First-principles data

compound & space group & method & mass density [g/cm3] & decomposition energy (negative if stable) [meV/atom] & cohesive energy per atom [eV/atom] \\
\hline
Be$_{2}$CaAs$_{2}$ & P$\bar{3}$m1, trigonal & r2SCAN & 3.92 & -112 & 3.84 \\